1. LiO$_{4}$PV (space group P4$_{1}$22): r²SCAN formation energy per atom -2.46 eV atom⁻¹
2. LiFe2NbO6 (space group R3): r2SCAN+U magnetic moment per atom 0.00 μ_B/atom